solid Ga(C7H9N)Cl2H (C7H9N has SMILES Cc1cncc(C)c1) (molecular crystal, space group P21/c, 4 formula units per primitive cell) was studied in rev-vdW-DF2, where its ⟨Ga–Cl⟩ equals 2.212 Å, its ⟨Ga–N⟩ equals 2.020 Å, its shortest intermolecular Cl···H distance equals 2.83 Å, its shortest intermolecular carbon–carbon contact distance equals 3.38 Å, its shortest intermolecular Cl···C distance equals 3.47 Å and its shortest intermolecular Ga···Cl distance equals 4.17 Å. Within rev-vdW-DF2, solid Ga(C3H9OP)Cl3 (C3H9OP has SMILES CP(C)(C)=O) (molecular crystal, space group Cc, 2 formula units per primitive cell) is found to have a ⟨Ga–Cl⟩ of 2.188 Å, a ⟨Ga–O⟩ of 1.862 Å, a shortest intermolecular Cl···H distance of 2.69 Å, a shortest intermolecular Cl···C distance of 3.60 Å, a shortest intermolecular Cl···O distance of 3.40 Å and a shortest intermolecular Ga···Cl distance of 4.24 Å. Within rev-vdW-DF2, Ga(NH3)Cl3 (solid) (molecular crystal, space group Pbca, 8 formula units per primitive cell, hypothetical packing copied from the Al analogue) is found to have a ⟨Ga–Cl⟩ of 2.183 Å, a ⟨Ga–N⟩ of 1.990 Å, a shortest intermolecular Cl···H distance of 2.43 Å, a shortest intermolecular Cl···N distance of 3.34 Å, a shortest intermolecular chlorine–chlorine contact distance of 3.55 Å and a shortest intermolecular Ga···Cl distance of 4.24 Å. solid Ga(PEt3)Cl3 (molecular solid crystallizing in P21/c, primitive cell containing 4 formula units) was studied in rev-vdW-DF2, where its ⟨Ga–Cl⟩ equals 2.207 Å, its ⟨Ga–P⟩ equals 2.360 Å, its shortest intermolecular Cl···H distance equals 2.66 Å, its shortest intermolecular carbon–carbon contact distance equals 3.41 Å, its shortest intermolecular C···H distance equals 2.85 Å and its shortest intermolecular Ga···C distance equals 4.29 Å. solid Ga(C13H20N2O2)Cl (C13H20N2O2 has SMILES CC([O-])=CC(C)=NCCCN=C(C)C=C(C)[O-]) (molecular solid crystallizing in P-1, primitive cell containing 2 formula units) was studied in rev-vdW-DF2, where its ⟨Ga–Cl⟩ equals 2.257 Å, its ⟨Ga–O⟩ equals 1.959 Å, its ⟨Ga–N⟩ equals 2.001 Å, its shortest intermolecular O···H distance equals 2.31 Å, its shortest intermolecular Cl···H distance equals 2.67 Å and its shortest intermolecular C···H distance equals 2.65 Å.